First-principles data

[DFT (r2SCAN)] ZrMnSn2 [Pmm2], no spin (remark: doubtful: it includes the strain energy of another functional's geometry): E − EFM (FM-initialized reference) = 1434 meV per Mn atom
[DFT (LDA)] hexagonal GaPtMn [#194], spin-restricted (remark: doubtful: it includes the strain energy of another functional's geometry): E − EFM (FM-initialized reference) = 692.0 meV per Mn atom
[AM05] ordered NaMnP₀.₅As₀.₅ [#99], collinear AFM, moments changing sign from one (001) plane to the next (remark: doubtful: it includes the strain energy of another functional's geometry): E − EFM (FM-initialized reference) = -9.32 meV per Mn atom
[DFT (LDA)] ScMn2AlC [P4/mmm], spins alternating (100) planes (remark: doubtful: it includes the strain energy of another functional's geometry): E − EFM (FM-initialized reference) = 42.15 meV per Mn atom